Simulation summary

We ran PET-OMat-S+D3(BJ) (machine-learned potential) on monoclinic In4Se5S (space group Cm) (+1.2% uniaxial strain along [010]) and found that its mean atomic volume is 25.1 Å^3/atom.
We ran PBEsol on orthorhombic Ti2V2CN (space group Imm2) and found that its mean atomic volume is 11.7 Å^3/atom.